DFT results

amorphous SiO<sub>2</sub> with 4.1 OH/nm², reaction O-H* + HfCp(NMe2)3 → O-Hf(C5H5)(NMe2)2* + HNMe2 (HfCp(NMe2)3 = (cyclopentadienyl)tris(dimethylamido)hafnium) at a full inhibitor layer of trimethoxy(phenyl)silane (bound by SiPh(OMe)3 + H* → SiC8H11O2* + CH4O; 2.1 per nm²), less one molecule per cell,, supercell area 1.45 nm², p<sub>gas</sub> = 10 Pa
functional: transition-state theory on ωB97M-V//r2SCAN+rVV10
remark: not checked against measurements; one patch of a glass that a learned potential made; the reference layer relaxed to a lower form; the slab has a lower form; with estimated vibrations
Arrhenius activation energy of the reaction from the adsorbed state (250 °C): 0.18 eV
log10 of the rate constant of the reaction from the adsorbed state in s⁻¹ (250 °C): 10.3
log10 of the reverse rate constant in s⁻¹ (250 °C): 5.9
log10 of the reaction probability per collision (250 °C): 0.0

clean ruthenium (0001) surface, reaction [C5H6O2]H* + Hf(NEtMe)4 → [C5H6O2]Hf(NEtMe)3* + HNEtMe (Hf(NEtMe)4 = tetrakis(ethylmethylamido)hafnium) at a full inhibitor layer of acetylacetone (enol) (bound by Hacac → C5H7O2* + ½ H2; 2.5 per nm²), supercell area 1.57 nm², p<sub>gas</sub> = 10 Pa
functional: transition-state theory on rev-vdW-DF2//r2SCAN+rVV10
remark: not checked against measurements; the top may be a constrained point on the way into the layer; with estimated vibrations
Arrhenius activation energy of the reaction from the adsorbed state (250 °C): 0.49 eV
log10 of the rate constant of the reaction from the adsorbed state in s⁻¹ (250 °C): 5.0
log10 of the reverse rate constant in s⁻¹ (250 °C): 3.3
log10 of the reaction probability per collision (250 °C): -6.9

a-Si<sub>3</sub>N<sub>4</sub> surface bearing 4.3 NH<sub>2</sub> groups and 4.3 NH groups per nm², reaction BuCCH → C6H9* + H* (by C-H scission, opening one of the surface's Si-N bonds; BuCCH = 1-hexyne), supercell area 1.16 nm², p<sub>gas</sub> = 10 Pa
functional: transition-state theory on r2SCAN+rVV10
remark: this method missed its lab check on sticking probabilities; its edge-sharing tetrahedra may be unusually reactive; one patch of a glass that a learned potential made; the slab has a lower form
Arrhenius activation energy of the reaction from the adsorbed state (250 °C): 1.63 eV
log10 of the prefactor of the reaction from the adsorbed state in s⁻¹ (250 °C): 12.1
log10 of the rate constant of the reaction from the adsorbed state in s⁻¹ (250 °C): -3.6
log10 of the reverse rate constant in s⁻¹ (250 °C): -0.5
log10 of the forward rate per site in s⁻¹, ignoring the reverse reaction (250 °C): -9.8

clean tungsten (110) surface, reaction Ru(EtCp)2 → C14H17Ru* + H* (by C-H scission; Ru(EtCp)2 = bis(ethylcyclopentadienyl)ruthenium), supercell area 1.13 nm², p<sub>gas</sub> = 10 Pa
functional: transition-state theory on rev-vdW-DF2//r2SCAN+rVV10
remark: this method missed its lab check on sticking probabilities; crowded by its periodic images; the adsorbed molecule has a nearly broken bond
Arrhenius activation energy of the reaction from the adsorbed state (250 °C): 0.27 eV
log10 of the rate constant of the reaction from the adsorbed state in s⁻¹ (250 °C): 10.7